We ran HSE06 on the Ca-Pt-Rh compound Ca$_2$PtRh$_3$ (R$\bar{3}$m) and found that its theoretical band gap is 0.00 eV.